When Cu1 Mn1 S4 Sn1 [Imma] (evaluated at temperature T = 600 K) is calculated with DFT-r2SCAN, the phonon frequency below which 50% of the heat is carried is 41 cm⁻¹ and the phonon frequency below which 90% of the heat is carried is 101 cm⁻¹.
We ran DFT-r2SCAN on La2YScO6 [P21/c] (at 300 K) and found that its phonon frequency below which 50% of the heat is carried is 50 cm⁻¹ and its phonon frequency below which 90% of the heat is carried is 189 cm⁻¹.
When Br1 Gd1 O1 [P4/nmm] (evaluated at temperature T = 300 K) is calculated with r2SCAN+rVV10, the phonon frequency below which 50% of the heat is carried is 68 cm⁻¹ and the phonon frequency below which 90% of the heat is carried is 402 cm⁻¹.
When Cu2 Fe1 In1 S4 [I-42m] (evaluated at temperature T = 300 K) is calculated with DFT-r2SCAN, the phonon frequency below which 50% of the heat is carried is 40 cm⁻¹ and the phonon frequency below which 90% of the heat is carried is 66 cm⁻¹.